Computed values

1. Ge2AlTaO6 (P4/mmm): rSCAN theoretical min. direct gap 1.564 eV
2. FeC2N2O2 (C2/m): rev-vdW-DF2 V/N 12.1 Å³ per atom
3. PtSeTe (P3m1), at 1 GPa: rVV10 electronic DOS g(EF) 0.372 states/eV per atom
4. 1T-TaS2, uniaxial [1-100] strain of -0.5%: PBE+D3(BJ) density of states within about 0.2 eV of the Fermi energy 0.461 states/eV per atom, Fermi velocity averaged over the Fermi surface 5.637 10⁵ m/s, strain-induced change in total energy 0.224 meV per atom, longitudinal stress in uniaxial tension (+) or compression (−) -0.875 GPa